Simulation summary

PBEsol ΔSCF on HSE06 geometries predicts that a Ge atom (bonded to 4 Si at 2.39 to 2.54 Å; 2.3 Å from the defect's centre; 0.5 Å into the Si0.75Ge0.25 from the interface) at a Ge vacancy (charge -1; spin moment 1 μB; 2.1 Å into the Si0.75Ge0.25 from the interface) in a stack of SiO2 on strained Si0.75Ge0.25(001) lattice-matched in plane to Si (remark: atoms' shifts narrowly missed their lab check; one small model of the interface; the alloy is an ordered stand-in) has an initial-state component of the Ge 2p CLS vs. the same atom in the defect-free cell of -0.55 eV and a final-state relaxation contribution to the Ge 2p BE shift vs. the same atom with no defect of 0.04 eV.